Calculated properties

- 1T-platinum(IV) selenide (space group No. 164), +1.6% biaxial strain in the (0001) plane: PBE+D3(BJ) electronic DOS in a window of about ±0.4 eV centered on the Fermi energy 0.262 states/eV per atom